- SrMgAu5 (I-4m2, #119): OFR2 density of states within about 0.4 eV of the Fermi level 0.332 states/eV per atom
- In3Ga2Te5 (C2/m, #12): r²SCAN density of states within about 0.4 eV of the Fermi level 0.400 states/eV per atom
- (0001) C40 CrSi2 surface (P6222, #180), 10.5 Å thick: HSE calculated band gap 0.3 eV [observed: bulk CrSi2 (C40, P6222): band gap = 0.35 eV (thermal gap, resistivity and Hall effect)]
- TiNb2WAl12 (Cmm2, #35), C_{i}[0], supercell of 48 atoms: LAK density of states within about 0.4 eV of the Fermi level 0.191 states/eV per atom
- Ba3Zn2Sn3Pb (Cm, #8): HSE calculated band gap 0.0 eV
- SrCuPtGe2 (I-4m2), (100) surface, 10.7 Å film: HSE work function 3.8 eV
- YIrO4 (P21/c, #14), N_{O} (site 1 of 4), site fraction 1/32: r²SCAN substitution energy 4.0 eV
- CaRh2B2 (Fddd, #70), Vac_{B}[0], supercell of 30 atoms: optB88-vdW density of states within about 0.4 eV of the Fermi level 0.254 states/eV per atom
- HfZr2TaSe8 (P2/m, #10), Vac_{Zr}[0] (site 1 of 2), 24-atom supercell, referenced to the pure elements: optB88-vdW formation energy 6.7 eV
- Cs2TaClBr5 (I4mm, #107), I_{Cl}, site fraction 1/4: GGA-PBEsol density of states within about 0.4 eV of the Fermi level 0.751 states/eV per atom
- GaAl3As3Sb (P3m1, #156), Al_{Sb}[0], 32-atom supercell, referenced to the pure elements: PET-OMat-S+D3(BJ) (machine-learned potential) formation energy 1.9 eV
- LiNbO3-type ZnGeO3, Fe_{Zn}, site fraction 1/8: optPBE-vdW net spin moment of the cell 4.074 μB, largest spin moment on one atom 3.574 μB
- (1 0 0) Sr2MgZnBi4 surface (I-4m2, #119), 9.1 Å thick: GGA-PBEsol surface energy 0.6 J/m2
- Bi2Pd (Fm-3m), (110) surface, 14.3 Å film: GGA-PBEsol (remark: doubtful) density of states within about 0.2 eV of the Fermi level 0.532 states/eV per atom
- HfPt2NiSi4 (Pm, #6), Ag_{Pt} (9-fold site), site fraction 1/8: HSE03 density of states within about 0.4 eV of the Fermi level 0.291 states/eV per atom
- (0 1 0) TiSi surface (Cmcm, #63), 9.3 Å thick: vdW-DF2 density of states within about 0.2 eV of the Fermi level 0.863 states/eV per atom
- In3SeF7 (P3m1): HISS electron effective mass 0.56 m_e
- LaPtSiGe (Amm2, #38): r²SCAN transverse speed of sound in a polycrystal 2.530 km/s, elastic Debye temperature 307.3 K
- Tl5Te2Br (I4/mcm, #140): SCAN+rVV10 calculated widest gap near the Fermi level 0.362 eV, calculated gap between filled and empty levels 0.362 eV
- (10-10) ScNi2Sb surface (P63/mmc, #194), 7.2 Å thick: HSE (remark: doubtful: it includes the strain energy of another functional's geometry) surface energy 1.8 J/m2
- Co8Ga (I4/mmm), (001) surface, 3.5 Å film: r²SCAN density of states within about 0.2 eV of the Fermi level 0.606 states/eV per atom, spin polarisation near the Fermi level -48.63 %, largest spin moment on one atom 1.974 μB
- Mo2Se3Te (Pm, #6), Vac_{Se}[0] (site 1 of 3), supercell of 24 atoms: r2SCAN+D3(BJ) mean outward shift of the defect site's first shell of neighbours -0.025 Å, largest shift of a host atom 0.121 Å
- Ti3Nb3Ge4 (C2, #5), Ga_{Ge} (site 2 of 3), site fraction 1/12: HSE density of states within about 0.4 eV of the Fermi level 0.315 states/eV per atom
- MnFe2Co2 (Fmmm), (010) surface, 7.9 Å film: MEAM (force field) surface energy 2.1 J/m2
- Co5InAl4 (P4/mmm), (101) surface, 11.1 Å film: GGA-PBEsol magnetic moment 0.2 μB/atom
- (10-10) CaC6 surface (R-3m, #166), 3.7 Å thick: PET-MAD-S 1.6 (machine-learned potential) surface energy 2.3 J/m2
- Ni2Pt2AlSi7 (Fmm2, #42): r²SCAN mean distance from Si to its 10 nearest neighbours 2.642 Å
- Rb2CaMgBi2 (P-4m2), neutral Ca-on-Rb antisite, 24-atom cell: HSE calculated widest gap near the Fermi level 0.743 eV, calculated gap between filled and empty levels 0.000 eV
- Rh2NiAl4 (R-3m, #166), Ni_{i}[0], supercell of 28 atoms: r²SCAN density of states within about 0.4 eV of the Fermi level 0.311 states/eV per atom
- WCoRh (Imm2, #44): HSE calculated band gap 0.0 eV
- AuI (C2/m, #12), Vac_{Au}[0] (site 1 of 2), I-rich environment, 32 atoms per supercell: rev-vdW-DF2 (remark: doubtful: it includes the strain energy of another functional's geometry) formation energy -0.3 eV
- In8PAs3Sb4 (Pm): B1WC calculated gap between filled and empty levels 0.000 eV